Task: estimate the PBEsol+U result for the (010) surface of SrCuInS3 (P21/m) (7.8 Å film).
Answer: conduction band minimum below the vacuum level 3.42 eV

Q: What does vdW-DF2 give for the LuBiO₄(001) surface (No. 13) (8.1 Å thick film)?
A: The conduction band minimum below the vacuum level is 6.58 eV.

Q: What does DFT-HSE06 give for a (010)-cut slab of Ba₃IrO₆ (approximately 12 Å thick, indexed in the unit cell of the ordered structure) (remark: not the ground state; doubtful)?
A: The conduction band minimum below the vacuum level is 3.42 eV.

Task: estimate the HISS result for the Cs₂PdI₂Cl₄(100) surface (No. 139) (4.0 Å thick film).
Answer: conduction band minimum below the vacuum level 4.73 eV

Task: estimate the DFT-HSE06 result for the BaZrN₂(100) surface (No. 129) (4.1 Å thick film).
Answer: conduction band minimum below the vacuum level 1.15 eV

Task: estimate the DFT-r2SCAN result for the Rb₂Co₂NiS₄(110) surface (No. 69) (4.9 Å thick film).
Answer: conduction band minimum below the vacuum level 2.26 eV

Task: estimate the DFT-r2SCAN result for the (110) surface of BaSn2Te3 (Pmc21) (12.3 Å film).
Answer: conduction band minimum below the vacuum level 4.08 eV

Q: What does r²SCAN+rVV10 give for neutral Pb_Br (next to 3 Pb) in a sheet of CaPb₂Br₆ (27 atoms per supercell) (remark: doubtful)?
A: The conduction band minimum below the vacuum level is 4.45 eV.

Q: What does HISS give for the CaMg₂S₃(010) surface (No. 71) (8.1 Å thick film)?
A: The conduction band minimum below the vacuum level is 1.55 eV.

Q: What does DFT-r2SCAN give for a two-dimensional crystal of TiP₂S₆ (No. 146) (2-layer stack)?
A: The conduction band minimum below the vacuum level is 5.04 eV.

Task: estimate the rMS-RPBEl result for a two-dimensional crystal of ordered MoSe₀.₅Te₁.₅ (No. 12) (1 ML) (remark: doubtful).
Answer: conduction band minimum below the vacuum level 3.57 eV

Q: What does DFT-r2SCAN give for neutral V_S (site 5 of 6) in a sheet of Sb₃AsS₆ (40 atoms per supercell) (remark: doubtful)?
A: The conduction band minimum below the vacuum level is 4.42 eV.

Q: What does DFT-HSE06 give for a two-dimensional crystal of ordered GaTe₀.₃₇₅Se₀.₆₂₅ (remark: doubtful)?
A: The conduction band minimum below the vacuum level is 3.77 eV.

Task: estimate the DFT-PBEsol result for the (101̄1) face of WN₂ (tungsten dinitride) (No. 181) (11.9 Å thick film).
Answer: conduction band minimum below the vacuum level 4.94 eV

Task: estimate the DFT (LDA) result for the ordered In₀.₄Al₀.₆As(010) surface (No. 8) (8.3 Å thick film).
Answer: conduction band minimum below the vacuum level 4.26 eV

Task: estimate the DFT-r2SCAN result for the (100) face of BaAl₂S₄ (barium thioaluminate) (No. 125) (11.5 Å thick film).
Answer: conduction band minimum below the vacuum level 2.50 eV

Task: estimate the HSE06+D3(BJ) result for a two-dimensional crystal of Mo₃Re₂S₇Te₃ (No. 8) (1 ML) (remark: doubtful: this k-mesh is coarse for a metal).
Answer: conduction band minimum below the vacuum level 4.80 eV

Q: What does N12 give for the CdHg₂Te₃(010) surface (No. 9) (20.7 Å thick film)?
A: The conduction band minimum below the vacuum level is 4.37 eV.

Task: estimate the DFT-r2SCAN result for the (110) face of Tl₂GeF₆ (thallium hexafluorogermanate) (No. 225) (12.0 Å thick film).
Answer: conduction band minimum below the vacuum level 2.81 eV

Q: What does HISS give for neutral V_S in a sheet of WSTe (36 atoms per supercell)?
A: The conduction band minimum below the vacuum level is 3.95 eV.

Task: estimate the DFT-r2SCAN result for the V₃AgS₆(112̄0) surface (No. 148) (5.5 Å thick film).
Answer: conduction band minimum below the vacuum level 5.40 eV

Q: What does AM05 give for the ZrPd₂O₆(112̄0) surface (No. 162) (10.2 Å thick film)?
A: The conduction band minimum below the vacuum level is 6.13 eV.

Task: estimate the GAM result for the (100) surface of KCuO2 (Cmcm) (8.9 Å film).
Answer: conduction band minimum below the vacuum level 3.24 eV

Task: estimate the HSEsol result for the (110) surface of Hg2SeTe (I-42d) (4.5 Å film).
Answer: conduction band minimum below the vacuum level 3.81 eV

Task: estimate the DFT-r2SCAN result for the BaSr₂Fe₂O₆(101) surface (No. 139) (3.8 Å thick film) (remark: not the ground state).
Answer: conduction band minimum below the vacuum level 2.69 eV

Task: estimate the DFT-r2SCAN result for the (11-20) surface of InGa3P3As (R3m) (4.0 Å film).
Answer: conduction band minimum below the vacuum level 3.61 eV

Q: What does DFT-HSE06 give for the MgAgP(110) surface (No. 216) (8.6 Å thick film)?
A: The conduction band minimum below the vacuum level is 3.60 eV.

Task: estimate the vdW-DF3-opt1 result for the ordered Sn₀.₂₅Ge₀.₇₅(001) surface (No. 63) (H-terminated 8.3 Å slab).
Answer: conduction band minimum below the vacuum level 3.91 eV

Q: What does DFT-HSE06 give for the RbVCl₆(010) surface (No. 12) (10.3 Å thick film)?
A: The conduction band minimum below the vacuum level is 6.09 eV.

Task: estimate the mTASK result for a two-dimensional crystal of TiSnPtS₆ (No. 146) (1 ML) (remark: doubtful).
Answer: conduction band minimum below the vacuum level 5.13 eV

Task: estimate the DFT-PBEsol result for the Ga₃AlP₃As(100) surface (No. 25) (9.7 Å thick film).
Answer: conduction band minimum below the vacuum level 4.56 eV

Task: estimate the HISS result for the ZrNbNO₃(100) surface (No. 4) (5.0 Å thick film).
Answer: conduction band minimum below the vacuum level 4.19 eV